A neutral Si vacancy (site 1 of 2) in O$_2$Si (P$\bar{1}$, no. 2) (cell size N$_{atoms}$ = 36) was studied in AM05 (remark: doubtful: differences from other cells or methods may come from unequal k-meshes, smearings or other settings), where its largest single-site spin moment (m$_{max}$) equals 0.903 μB.